Simulation summary

[r²SCAN+SOC] CuHg2GaTe2SeS (P1, No. 1): formation energy = -0.34 eV/atom
[OFR2] HfSnSe4 (C2/m, No. 12) (remark: doubtful: it includes the strain energy of another functional's geometry): formation energy = -0.87 eV/atom
[DFT-PBEsol] Ca2AgCuS4 (C2/m, No. 12): formation energy = -1.08 eV/atom
[DFT-r2SCAN] Ga2AlP3 (Cmc21, No. 36): formation energy = -0.59 eV/atom
[r²SCAN+rVV10] SrGeSO6 (P312): formation energy = -1.90 eV/atom
[DFT-r2SCAN] Y2Ir3Zn (R-3m, No. 166): formation energy = -0.79 eV/atom
[DFT-r2SCAN] ordered Ga0.5Al0.5P0.5Sb0.5 (Pmm2, No. 25): formation energy = -0.36 eV/atom
[DFT-PBEsol] Li2ZnCl2Br2 (Cmmm, No. 65): formation energy = -1.47 eV/atom
[WC] ordered Mg0.25Cd0.25Zn0.5Te (P-42m, No. 111): formation energy = -0.49 eV/atom
[vdW-DF-cx] Co2ZnGe2 (P-3m1, No. 164): formation energy = -0.18 eV/atom
[DFT (LDA)] MgZrIrCo (F-43m) (remark: doubtful: it includes the strain energy of another functional's geometry): formation energy = -0.47 eV/atom
[DFT-HSE06] Ni2AuSn (Fm-3m, No. 225): formation energy = -0.15 eV/atom
[PET-OMat-S (machine-learned potential)] HfPdZn2 (F-43m, No. 216): formation energy = -0.42 eV/atom
[DFT (LDA)] AgHg2AlSe4 (I-42m, No. 121): formation energy = -0.39 eV/atom
[DFT-PBEsol] Fe2NiGa (F-43m): formation energy = -0.19 eV/atom
[DFT-r2SCAN] Mg4ZnHgO6 (C2/m): formation energy = -2.19 eV/atom
[PET-OMat-S (machine-learned potential)] ordered In0.25Ga0.75P (P3m1, No. 156): formation energy = -0.34 eV/atom
[PET-OMAD-S (machine-learned potential)] GaSb2BAs4 (P3m1, No. 156): formation energy = 0.23 eV/atom
[DFT (LDA)] CuInSiSe4 (I-4, No. 82): formation energy = -0.41 eV/atom
[DFT (LDA)] Sc2Zn (Cmcm, No. 63) (remark: doubtful: it includes the strain energy of another functional's geometry): formation energy = -0.24 eV/atom
[DFT-r2SCAN] TaPt (Pmma, No. 51): formation energy = -0.66 eV/atom
[PET-MAD-S 1.6 (machine-learned potential)] InGa4As4Sb (Imm2): formation energy = -0.37 eV/atom
[OFR2] La2Fe2AlSiC (Cm, No. 8): formation energy = -0.49 eV/atom
[MACE-MPA-0 (machine-learned potential)] BaZn2Al2 (P4/mmm, No. 123): formation energy = -0.22 eV/atom
[PET-OMAD-S (machine-learned potential)] Cd2ZnSeTe2 (P3m1): formation energy = -0.44 eV/atom
[SevenNet-0 (machine-learned potential)] Bi2Sb4O8S (P-1, No. 2): formation energy = -1.21 eV/atom
[OFR2] In2Al2N3As (Cm, No. 8) (remark: doubtful: it includes the strain energy of another functional's geometry): formation energy = -0.49 eV/atom
[vdW-DF-cx] BaSrMgIn (F-43m, No. 216) (remark: doubtful: it includes the strain energy of another functional's geometry): formation energy = -0.36 eV/atom
[DFT (LDA)] Cu2Ga2S3Te (P3m1): formation energy = -0.29 eV/atom
[TM] La2Ir2Ag (Immm, No. 71) (remark: doubtful: it includes the strain energy of another functional's geometry): formation energy = -0.42 eV/atom
[DFT-PBEsol] CaVSb2 (R3m, No. 160) (remark: doubtful: it relaxed to a cell whose proportions differ from the given one's by over 8%): formation energy = -0.34 eV/atom
[rVV10] Ti3SSe5 (P3m1, No. 156): formation energy = -1.14 eV/atom